* wurtzite AlN in P63mc, N on Al's site, charge -2, spin 1, about Cs symmetry, nucleus: Al with 4 N at 1.81 to 1.96 Å, 2.41 Å from the atom with the most spin: r2SCAN on HSE06 geometries ²⁷Al CQ -10.2 MHz, integrated spin magnetization in the atom's Voronoi volume 0.014 electrons
* α-Al2O3 in No. 167, La_Al, charge +2, spin 1, about C1 symmetry, nucleus: Al with 5 O at 1.78 to 2.01 Å, 2.25 Å from the atom with the most spin, mean of 2 alike: hybrid DFT (HSE06) ²⁷Al CQ -8.00 MHz, quadrupolar asymmetry parameter ηQ 0.80, integrated spin magnetization in the atom's Voronoi volume -0.006 electrons, s-projected spin magnetization within the atom's PAW sphere -0.002 electrons, spin-up minus spin-down p occupation in the atom's PAW sphere -0.004 electrons, atomic d spin population ρd (PAW sphere) -0.001 electrons